| formula | space group | system | functional | result |
|---|---|---|---|---|
| InNi2Sc2 | - | slab cut parallel to the (100) plane, about 7 Å thick (on the ordered crystal's own axes), with Fe for the outermost Ni | r2SCAN meta-GGA | magnetic moment per atom 0.36 μB per atom |
| Ta2RuAl3 | P63/mmc | neutral Ta-on-Ru antisite, 36-atom cell | rev-vdW-DF2 | electronic density of states near the Fermi level (within about 0.4 eV) 0.649 states/eV per atom |
| O7Sn2Sr3 | Cmcm | Sr-site Bi (5-fold site), 1 in 6 | r2SCAN meta-GGA | a-axis lattice constant 20.63 Å; lattice constant b 5.964 Å; lattice parameter c 5.797 Å; average bond length at the dopant site (5 nearest neighbors) 2.336 Å; volume change per atom 4.640 % |
| C2Hf3N4Ti3 | P3m1 | Hf-site Nb (site 2 of 3), 1 in 12 | TM | electronic density of states near the Fermi level (within about 0.4 eV) 0.312 states/eV per atom |
| Ni4PdW | F-43m | neutral Ni-on-Pd antisite defect, 24-atom cell | r2SCAN meta-GGA | electronic density of states near the Fermi level (within about 0.4 eV) 0.816 states/eV per atom |
| AuCuRhZn | F-43m | (110) surface plane, 10.6 Å film | rMS-RPBEl | computed VBM–CBM gap 0.00 eV |
| CoSb2Y | P4/nmm | (100) surface plane, 8.5 Å film | HSE06 hybrid DFT | magnetic moment per atom 0.43 μB per atom |
| Ag8Cr | I4/mmm | - | mBEEF | electronic density of states near the Fermi level (within about 0.4 eV) 0.279 states/eV per atom; maximum local spin moment 4.099 μB |
| Cu7Rh3 | C2/m | - | HSE06 hybrid DFT | computed VBM–CBM gap 0.00 eV |
| Pb2S3Se3Sn4 | P2/m | Sn-site Ga (site 1 of 2), 1 in 8 | GGA-PBEsol | substitutional energy 0.45 eV |
| P2WO8 | P-3m1 | sheet, 2 layers | HSEsol | conduction band minimum below the vacuum level 8.17 eV |
| Al7Cr | Fm-3m | neutral Cr vacancy defect, 32-atom cell | r2SCAN meta-GGA | mean radial shift ⟨Δr⟩ of the defect's first neighbours (negative if inward) 0.004 Å; largest displacement of a host atom 0.011 Å |
| CoIr3 | P-6m2 | Co-site Ru, 1 in 9 | vdW-DF2 | electronic density of states near the Fermi level (within about 0.4 eV) 1.264 states/eV per atom; DOS spin polarization near EF -0.67 %; net magnetic moment of the simulation cell (spin only) 13.14 μB; maximum local spin moment 1.545 μB |
| AsOSc2 | R-3m | O-site Cl, 14.3% Cl | r²SCAN-L | electronic density of states near the Fermi level (within about 0.4 eV) 0.381 states/eV per atom |
| CuKS | Pnma | S-site Te, 1 in 8 | HSE06 hybrid DFT | computed maximum bandgap in the neighbourhood of the Fermi energy 3.010 eV; computed E_gap (HOMO-LUMO) 3.010 eV |
| InN8Sc5Y2 | R3m | neutral Sc vacancy defect (site 2 of 5), 48-atom cell, from the pure elements | r2SCAN meta-GGA | ΔEf 10.21 eV |
| Ge2La2Sn | P4/mbm | Sn-site Sb, 1 in 6 | HSE06 hybrid DFT | electronic density of states near the Fermi level (within about 0.4 eV) 0.362 states/eV per atom |
| sodalite-type tetracalcium trialuminate | - | Ca-site Mo, 1 in 8 | DD-RSH-CAM | computed E_gap (HOMO-LUMO) 3.564 eV; net magnetic moment of the simulation cell (spin only) 2 μB; maximum local spin moment 1.457 μB |
| Se5SiY5 | C2/m | (100) surface plane, 18.2 Å film | HSE06 hybrid DFT | WF 3.22 eV |
| GaRh7 | Fm-3m | neutral Rh vacancy defect (next to 12 Rh), 32-atom cell | GGA-PBEsol | electronic density of states near the Fermi level (within about 0.4 eV) 1.069 states/eV per atom |
| CaMgLaAg | P4mm | In substituting for Mg, 1 in 8 | r²SCAN+SOC | electronic density of states near the Fermi level (within about 0.4 eV) 0.806 states/eV per atom |
| Br6K2V | C2/m | (001) surface plane, 17.8 Å film | GGA-PBEsol | WF 5.42 eV |
| GeRh2Zn | Fm-3m | (110) surface plane, 4.2 Å film | r2SCAN meta-GGA | specific surface energy 1.46 J m-2 |
| BaCaGe | Pnma | (100) surface plane, 12.7 Å film | r2SCAN meta-GGA | computed VBM–CBM gap 0.00 eV |